First-principles data

Q: What does WC give for Lu2NbVO8 (space group C2, monoclinic) (remark: doubtful: it includes the strain energy of another functional's geometry)?
A: The energy of mixing ΔE_mix (reference states: LuNbO4 and LuVO4, both in space group C2/c) is 9.154 meV per atom.